First-principles data

Hf2(AsO4)2(SO4) [Cc]
functional: DFT (r2SCAN)
density-of-states mass of conduction electrons: 1.3 mₑ
N$_c$ at 300 K: 3.7e+19 per cm³
ΔE to next CB: 0.05 eV
effective mass of holes: 7.5 mₑ
DOS effective mass m*$_{DOS}$ (holes): 8.1 mₑ
effective density of states for holes at T = 300 K: 5.8e+20 per cm³

Rb2USi3O9 [P63/m]
functional: r²SCAN+U
density-of-states mass of conduction electrons: 34 mₑ
N$_c$ at 300 K: 5e+21 per cm³
energy offset of the next same-spin conduction band: 0.00 eV
DOS effective mass m*$_{DOS}$ (holes): 28 mₑ
effective density of states for holes at T = 300 K: 3.7e+21 per cm³
energy offset ΔE to the next same-spin valence band: 0.24 eV

trigonal WMo$_2$Te$_4$Se$_2$ [No. 156]
functional: r²SCAN+rVV10
density-of-states mass of conduction electrons: 1.5 mₑ
N$_c$ at 300 K: 4.4e+19 per cm³
ΔE to next CB: 0.92 eV
effective mass of holes: 0.84 mₑ
DOS effective mass m*$_{DOS}$ (holes): 1.5 mₑ
effective density of states for holes at T = 300 K: 4.8e+19 per cm³

KAg2PtF8 [P-1]
functional: DFT (r2SCAN)
density-of-states mass of conduction electrons: 20 mₑ
N$_c$ at 300 K: 2.2e+21 per cm³
energy offset of the next same-spin conduction band: 1.71 eV
effective mass of holes: 8.3 mₑ
DOS effective mass m*$_{DOS}$ (holes): 8.2 mₑ
effective density of states for holes at T = 300 K: 5.9e+20 per cm³

CH7CuN9 [C2/c]
functional: r²SCAN+rVV10
density-of-states mass of conduction electrons: 18 mₑ
N$_c$ at 300 K: 1.9e+21 per cm³
energy offset of the next same-spin conduction band: 1.88 eV
effective mass of holes: 1.5 mₑ
DOS effective mass m*$_{DOS}$ (holes): 3.7 mₑ
effective density of states for holes at T = 300 K: 1.8e+20 per cm³

triclinic PbCu$_2$(SeO$_3$)$_3$ [No. 2]
functional: DFT (r2SCAN)
density-of-states mass of conduction electrons: 13 mₑ
N$_c$ at 300 K: 1.2e+21 per cm³
energy offset of the next same-spin conduction band: 0.17 eV
effective mass of holes: 41 mₑ
DOS effective mass m*$_{DOS}$ (holes): 12 mₑ
effective density of states for holes at T = 300 K: 1e+21 per cm³

RbAuBr3 [C2/m]
functional: r²SCAN+rVV10
density-of-states mass of conduction electrons: 0.99 mₑ
N$_c$ at 300 K: 2.5e+19 per cm³
ΔE to next CB: 3.05 eV
effective mass of holes: 0.32 mₑ
DOS effective mass m*$_{DOS}$ (holes): 0.76 mₑ
effective density of states for holes at T = 300 K: 1.7e+19 per cm³

Y$_2$Si$_3$O$_3$N$_4$ melilite
functional: DFT (r2SCAN)
density-of-states mass of conduction electrons: 0.72 mₑ
N$_c$ at 300 K: 1.5e+19 per cm³
ΔE to next CB: 0.43 eV
effective mass of holes: 1.8 mₑ
DOS effective mass m*$_{DOS}$ (holes): 1.9 mₑ
effective density of states for holes at T = 300 K: 6.4e+19 per cm³

monoclinic Cs$_3$Nd$_2$BiSe$_6$ [No. 12]
functional: r²SCAN+rVV10
density-of-states mass of conduction electrons: 1.3 mₑ
N$_c$ at 300 K: 3.8e+19 per cm³
ΔE to next CB: 0.33 eV
effective mass of holes: 1.6 mₑ
DOS effective mass m*$_{DOS}$ (holes): 5.2 mₑ
effective density of states for holes at T = 300 K: 3e+20 per cm³

orthorhombic SbN$_2$F$_5$ [No. 71]
functional: r²SCAN+rVV10
density-of-states mass of conduction electrons: 1.4 mₑ
N$_c$ at 300 K: 4.2e+19 per cm³
ΔE to next CB: 3.48 eV
effective mass of holes: 9.2 mₑ
DOS effective mass m*$_{DOS}$ (holes): 21 mₑ
effective density of states for holes at T = 300 K: 2.4e+21 per cm³

rhombohedral ordered Cs$_{0.25}$Rb$_{0.75}$Au [No. 166]
functional: DFT (r2SCAN)
density-of-states mass of conduction electrons: 0.67 mₑ
N$_c$ at 300 K: 1.4e+19 per cm³
ΔE to next CB: 2.01 eV
effective mass of holes: 0.21 mₑ
DOS effective mass m*$_{DOS}$ (holes): 0.20 mₑ
effective density of states for holes at T = 300 K: 2.3e+18 per cm³

rhombohedral Na$_2$CdSnBr$_6$ [No. 146]
functional: r²SCAN+rVV10
density-of-states mass of conduction electrons: 1.6 mₑ
N$_c$ at 300 K: 5.2e+19 per cm³
ΔE to next CB: 1.26 eV
effective mass of holes: 1.9 mₑ
DOS effective mass m*$_{DOS}$ (holes): 4.5 mₑ
effective density of states for holes at T = 300 K: 2.4e+20 per cm³

monoclinic Ba$_2$UAs$_3$ [No. 12]
functional: r²SCAN+rVV10
density-of-states mass of conduction electrons: 5.7 mₑ
N$_c$ at 300 K: 3.4e+20 per cm³
energy offset of the next same-spin conduction band: 0.00 eV
effective mass of holes: 2.2 mₑ
DOS effective mass m*$_{DOS}$ (holes): 5.5 mₑ
effective density of states for holes at T = 300 K: 3.2e+20 per cm³

monoclinic BaCuFeF$_7$ [No. 5]
functional: r²SCAN+U
density-of-states mass of conduction electrons: 14 mₑ
N$_c$ at 300 K: 1.3e+21 per cm³
energy offset of the next same-spin conduction band: 0.00 eV
effective mass of holes: 14 mₑ
DOS effective mass m*$_{DOS}$ (holes): 10 mₑ
effective density of states for holes at T = 300 K: 8.1e+20 per cm³

triclinic Mn$_2$NbV$_3$O$_{12}$ [No. 1]
functional: r²SCAN+U
density-of-states mass of conduction electrons: 11 mₑ
N$_c$ at 300 K: 9.7e+20 per cm³
energy offset of the next same-spin conduction band: 0.05 eV
effective mass of holes: 4.3 mₑ
DOS effective mass m*$_{DOS}$ (holes): 4.7 mₑ
effective density of states for holes at T = 300 K: 2.6e+20 per cm³

monoclinic K$_2$SnP$_2$O$_7$ [No. 14]
functional: DFT (r2SCAN)
density-of-states mass of conduction electrons: 2.4 mₑ
N$_c$ at 300 K: 9.6e+19 per cm³
ΔE to next CB: 0.00 eV
effective mass of holes: 25 mₑ
DOS effective mass m*$_{DOS}$ (holes): 19 mₑ
effective density of states for holes at T = 300 K: 2.1e+21 per cm³